Computed values

At the PBEsol level, Au2Ag (I4/mmm) shows a density of 16.36 g/cm³, a mean distance to the nearest neighbour of 2.812 Å, a lattice constant a of 3.383 Å, a lattice constant c of 8.903 Å and a mean distance from the Ag site to its 10 nearest neighbours of 2.844 Å.
According to r2SCAN, ZrRu2Zn (P4/mmm) has a density of 9.791 g/cm³, a mean distance to the nearest neighbour of 2.707 Å, a lattice constant a of 4.308 Å, a lattice constant c of 3.279 Å and a mean distance from the Ru site to its 12 nearest neighbours of 2.820 Å.
At the r2SCAN level, MgCuGa (P-62m) shows a density of 5.474 g/cm³, a mean distance to the nearest neighbour of 2.571 Å, a lattice constant a of 6.473 Å, a lattice constant c of 3.952 Å and a mean distance from the Ga site to its 12 nearest neighbours of 2.812 Å.
According to r2SCAN, ZrSiC2 (Pmn21) has a density of 5.056 g/cm³, a mean distance to the nearest neighbour of 1.956 Å, a lattice constant a of 3.324 Å, a lattice constant b of 7.988 Å, a lattice constant c of 3.546 Å and a mean distance from the Zr site to its 4 nearest neighbours of 2.325 Å.
According to r2SCAN, K2Na2GeO4 (C2/m) has a density of 3.327 g/cm³, a mean distance to the nearest neighbour of 2.133 Å, a lattice constant a of 12.21 Å, a lattice constant b of 3.263 Å, a lattice constant c of 8.318 Å and a β of the conventional cell of 128.2 °.
At the HSE06 level, CsLiHgS2 (I-4m2) shows a density of 5.127 g/cm³, a mean distance to the nearest neighbour of 2.801 Å, a lattice constant a of 4.269 Å, a lattice constant c of 14.38 Å and a mean distance from the S site to its 4 nearest neighbours of 2.573 Å.
According to r2SCAN, SrS (P63/mmc) has a density of 3.556 g/cm³, a mean distance to the nearest neighbour of 3.038 Å, a lattice constant a of 4.191 Å, a lattice constant c of 7.348 Å and a mean distance from the S site to its 6 nearest neighbours of 3.038 Å. Experimentally, SrS (NaCl type, Fm-3m) has a density of 3.7 g/cm³.
At the PBEsol level, NbAgCo2Ni2 (Imm2) shows a density of 9.885 g/cm³, a mean distance to the nearest neighbour of 2.471 Å, a lattice constant a of 4.660 Å, a lattice constant b of 4.700 Å, a lattice constant c of 6.689 Å and a mean distance from Co to its 6 nearest neighbours of 2.345 Å.
At the r2SCAN level, BaPtZn2Sn (I4mm) shows a density of 8.311 g/cm³, a mean distance to the nearest neighbour of 2.788 Å, a lattice constant a of 4.672 Å, a lattice constant c of 10.65 Å and a mean distance from the Sn site to its 5 nearest neighbours of 2.759 Å.
According to r2SCAN, MgTiAuCu (F-43m) has a density of 8.749 g/cm³, a mean distance to the nearest neighbour of 2.737 Å, a lattice constant a of 6.321 Å and a mean distance from the Cu site to its 8 nearest neighbours of 2.737 Å.
At the r2SCAN level, BaSrLa2Se6 (Cm) shows a density of 4.407 g/cm³, a mean distance to the nearest neighbour of 2.864 Å, a lattice constant a of 16.52 Å, a lattice constant b of 5.668 Å, a lattice constant c of 8.270 Å and a β of the conventional cell of 108.1 °.
At the r2SCAN level, HfNiGa (I4mm) shows a density of 11.21 g/cm³, a mean distance to the nearest neighbour of 2.579 Å, a lattice constant a of 3.027 Å, a lattice constant c of 9.928 Å and a mean distance from the Hf site to its 14 nearest neighbours of 2.925 Å.